Simulation summary

A neon interstitial in RbBiO3 (space group No. 143) was studied in r2SCAN, where its binding energy Eb of one inserted Ne atom equals 0.07 eV, its V(host + one Ne atom) − V(host) equals 1.2 Å³ and its Ne-induced change in net cell magnetic moment (one atom added) equals 0.00 Bohr magnetons.